Simulation summary

Formula & Case & Method & Remark & Result \\
\hline
O-substituted InN (P63mc, N-site dopant fraction 6.25%, dopant concentration 2.0×10²¹ cm⁻³) & periodic dopants in charge state q = 0, undoped lattice parameters from r2SCAN, w/o SOC & HSE06 on r2SCAN geometries & not checked against measurements & ΔE$_{V}$ on doping (host-core aligned) -0.087 eV; Bloch spectral weight of the VB edge 89 %; VBM weight on O 0.5 %; ΔE$_{C}$ on doping (host-core aligned) -0.397 eV; unfolded spectral weight of the conduction band minimum 97 %; O share of the CB edge 2.7 % \\
P-4m2 Si$_{3}$Ge with 7.5×10²⁰ Pb atoms/cm³ occupying 2.08% of the Si positions & ordered alloy host, neutral dopants in a periodic supercell, site with 2 Si and 2 Ge neighbors, lattice fixed at undoped r2SCAN values, C$_{2v}$ site, without spin-orbit coupling & TASK on r2SCAN geometries & not checked against measurements; another form is close in energy, and other methods may prefer it & ΔE$_{V}$ on doping (host-core aligned) 0.053 eV; Bloch spectral weight of the VB edge 96 %; VBM weight on Pb 3.7 %; ΔE$_{C}$ on doping (host-core aligned) 0.009 eV; unfolded spectral weight of the conduction band minimum 97 %; Pb share of the CB edge 1.1 % \\